With HLE16, we obtain for BaN2O4SrTa2 (I4mm) an electron effective mass of 0.60 m_0.
With mTASK, we obtain for B2CTe (I-42d) an electron effective mass of 0.24 m_0.
With SCAN, we obtain for the cadmium zinc sulfide CdZn2S3 (I-4m2) (ε_biax = +0.75% in the (001) plane) an electron effective mass of 0.18 m_0.
With HSE, we obtain for Hf2S2Se4Ti (C2) an electron effective mass of 0.55 m_0.
With r²SCAN, we obtain for Cs6OTe2 (P-3m1) an electron effective mass of 0.38 m_0.
With OFR2, we obtain for ScInN2 (Pmmn) an electron effective mass of 0.32 m_0.
Calculations on Br4Cl2Na2Te (I4/m) with r²SCAN (remark: doubtful: it relaxed to a cell whose proportions differ from the given one's by over 8%) yield an electron effective mass of 1.36 m_0.
Calculations on Be2N3P (Cmc21) with r²SCAN yield an electron effective mass of 0.56 m_0.
With r²SCAN, we obtain for the rubidium sodium indium iodide Rb2NaInI4 (P2/m) an electron effective mass of 0.55 m_0.
With HSE, we obtain for Ba3GeS5 (P-43m) an electron effective mass of 0.64 m_0.
With r²SCAN, we obtain for the lithium iridium telluride LiIrTe2 (P-3m1) (remark: doubtful) an electron effective mass of 0.52 m_0.
Calculations on the sodium lithium telluride Na3LiTe2 (P-4m2) with LDA (VWN) yield an electron effective mass of 0.21 m_0.
With optB88-vdW, we obtain for AsGa2InP2 (I-4m2) an electron effective mass of 0.04 m_0.
With AM05, we obtain for HfTiSn2C4 (P3m1) an electron effective mass of 0.50 m_0.
With BLYP, we obtain for Be2SiCN4 (I212121) an electron effective mass of 0.91 m_0.
With SG4, we obtain for the scandium indium yttrium nitride Sc2InYN4 (P2/m) an electron effective mass of 0.26 m_0.
With r²SCAN, we obtain for the barium titanium sulfide BaTiS3 (R-3c) (remark: doubtful: the gap is so narrow that the bands may be inverted) an electron effective mass of 0.28 m_0.
With r²SCAN, we obtain for the rubidium potassium cadmium oxide RbKCdO2 (I4mm) an electron effective mass of 0.71 m_0.
Calculations on the calcium selenide CaSe3 (Pc) with MS-PBEl yield an electron effective mass of 0.25 m_0.
With AK13, we obtain for In3P2Sb (Cm) an electron effective mass of 0.09 m_0.
Calculations on the cesium tantalum arsenide CsTaAs2 (I-42d) with r²SCAN (remark: doubtful: the gap is so narrow that the bands may be inverted) yield an electron effective mass of 0.36 m_0.
With AM05, we obtain for BrF2Rb (P63/mmc) an electron effective mass of 1.19 m_0.
Calculations on BiLaO2S (I4mm) with SCAN+rVV10 yield an electron effective mass of 0.34 m_0.
Calculations on Li2SSe2Si (Imm2) with rev-vdW-DF2 yield an electron effective mass of 0.45 m_0.
With r²SCAN, we obtain for AlGa3P2Sb2 (Amm2) (remark: doubtful) an electron effective mass of 0.09 m_0.
Calculations on the potassium calcium tin oxide K2CaSnO4 (P2/m) with r²SCAN+D3(BJ) yield an electron effective mass of 0.37 m_0.
With GGA-PBEsol, we obtain for the barium calcium selenide Ba2CaSe3 (P-3m1) an electron effective mass of 0.39 m_0.
With GGA-PBEsol, we obtain for VRhGe (F-43m) an electron effective mass of 0.32 m_0.
With r²SCAN, we obtain for the lead magnesium selenide Pb3MgSe4 (P4/mmm) an electron effective mass of 0.16 m_0.
Calculations on CsSbTe2 (R-3m) with mBJ yield an electron effective mass of 0.20 m_0.
With mBEEF, we obtain for Li3Nb3FeOs2Sn3 (Imm2) (remark: doubtful) an electron effective mass of 0.39 m_0.
Calculations on La2Cl3I3 (P-6) with DFT-LDA yield an electron effective mass of 1.52 m_0.